Calculated properties

ZrHfS2Te2, neutral Hf-site vacancy (VHf) in a sheet, 36 atoms/cell
functional: DFT (r2SCAN)
work function Φ: 5.99 eV

NiIrTiSc(1 1 0) surface (space group F-43m, #216), 10.9 Å slab
functional: rMS-RPBEl
work function Φ: 3.67 eV

Bi2AsTe(10-10) surface (space group R-3m, #166), 7.8 Å slab
functional: r2SCAN+SOC
work function Φ: 4.45 eV

Ag5Cu (space group Amm2), (010) surface, 5.6 Å film
functional: DFT (r2SCAN)
work function Φ: 4.22 eV

LaSn (space group Cmcm), (001) surface, 11.0 Å film
functional: DFT (r2SCAN)
work function Φ: 3.14 eV

Zn4VTi(1 1 0) surface (space group P4/mmm, #123), 7.7 Å slab
functional: DFT (r2SCAN)
remark: doubtful
work function Φ: 4.11 eV

TiHfS2Se2, Ta-for-Hf substitution (TaHf) in a sheet, 1-in-6 replacement
functional: GAM
remark: doubtful
work function Φ: 5.28 eV

Ag3O4 (silver(II,III) oxide) (space group P21/c, #14), (0 1 0)-oriented surface, 9.2 Å slab
functional: DFT (r2SCAN)
work function Φ: 6.21 eV

AlInZr2(1 0 0) surface (space group I-4m2, #119), 4.1 Å slab
functional: BLYP
work function Φ: 3.45 eV

AuCu3-type Sn3Yb(1 1 1) surface, 8.0 Å slab
functional: BEEF-vdW
work function Φ: 3.98 eV

ZnCu2La3(1 1 0) surface (space group P4/mmm, #123), 5.1 Å slab
functional: DFT-PBEsol
work function Φ: 2.66 eV

Sc2PTe2 (space group R-3m, #166), ultrathin sheet, layer number N = 1
functional: r2SCAN+SOC
work function Φ: 5.63 eV

AlNi2Mg(1 1 0) surface (space group Fm-3m, #225), 8.3 Å slab
functional: BLYP
work function Φ: 3.89 eV

FeIrB, (100) film, about 8 Å thick (on the ordered crystal's own axes), with Mn for the outermost Fe
functional: DFT-PBEsol
work function Φ: 4.77 eV

AgTiZr(1 0 0) surface (space group I4mm, #107), 9.3 Å slab
functional: HSE12+SOC
work function Φ: 3.32 eV

Ru2YbGe2(1 0 0) surface (space group I4/mmm, #139), 8.4 Å slab
functional: hybrid DFT (HSE06)
work function Φ: 4.33 eV

NiCoSi2(0 0 1) surface (space group P21, #4), 13.3 Å slab
functional: vdW-DF2
work function Φ: 4.78 eV

Pd4As(0 0 1) surface (space group P-421c, #114), 8.5 Å slab
functional: hybrid DFT (HSE06)
work function Φ: 4.67 eV

RuNb3(0 1 0) surface (space group Immm, #71), 9.0 Å slab
functional: hybrid DFT (HSE06)
work function Φ: 4.43 eV

GaIn4Ti5(1 1 0) surface (space group P4/mmm, #123), 8.3 Å slab
functional: DFT (r2SCAN)
work function Φ: 4.15 eV

CaMg2Cu2 (space group C2/m), (010) surface, 8.1 Å film
functional: MS-B86bl
work function Φ: 3.35 eV

IrGe2(1 1 0) surface (space group Fm-3m, #225), 4.2 Å slab
functional: hybrid DFT (HSE06)
remark: doubtful
work function Φ: 4.75 eV

MgPd3Cu2 (space group P-3m1), (10-10) surface, 11.1 Å film
functional: DFT (LDA)
remark: doubtful: the k-mesh, or the interpolation on it, may be too coarse
work function Φ: 4.75 eV

ZnPtSr(10-10) surface (space group P-62m, #189), 12.5 Å slab
functional: hybrid DFT (HSE06)
work function Φ: 2.32 eV

Pd3Ca2Sb2(1 0 0) surface (space group C2/m, #12), 5.0 Å slab
functional: DFT (r2SCAN)
work function Φ: 3.73 eV

Rh3Zr3Hf2(1 0 0) surface (space group Immm, #71), 6.8 Å slab
functional: HSEsol
work function Φ: 3.70 eV

AuRh4Ti3(10-10) surface (space group R-3m, #166), 3.8 Å slab
functional: DFT (r2SCAN)
work function Φ: 4.22 eV

Co2Sb3(10-11) surface (space group R-3c, #167), 7.9 Å slab
functional: DFT (LDA)
work function Φ: 4.81 eV

Ta6Zn7 (space group R-3m), (10-11) surface, 4.3 Å film
functional: DFT-PBEsol
work function Φ: 4.25 eV

GaPt3, (101)-oriented slab, ≈9 Å thick, Pt → Co substitution at the outermost Pt sites
functional: DFT (r2SCAN)
work function Φ: 4.85 eV

CrP (chromium phosphide) (space group I41md, #109), (1 0 0)-oriented surface, 7.5 Å slab
functional: DFT-PBEsol
remark: doubtful
work function Φ: 4.79 eV

Ga2Cu3Pd4, (10-10)-oriented slab, about 7 Å thick, orientation given in the ordered crystal's axes, with zinc in place of the outermost copper
functional: HISS
work function Φ: 4.48 eV